DFT results

DFT (LDA) gives the (110) surface of HfTiAuCu in P4mm (9.3 Å film) (remark: doubtful: it includes the strain energy of another functional's geometry) a γ_surf of 2.2 J/m2.
HISS gives the (100) orthorhombic AuZr2C surface in Cmcm (8.1 Å film) (remark: doubtful: it includes the strain energy of another functional's geometry) a γ_surf of 2.4 J/m2.
DFT (r2SCAN) predicts that the (110) tetragonal NiPt3Fe2 surface in P4/mmm (7.6 Å film) has a γ_surf of 2.3 J/m2.
hybrid DFT (HSE06) gives the (010) surface of K2SrCd2O4 in C2/m (5.6 Å film) a γ_surf of 0.6 J/m2.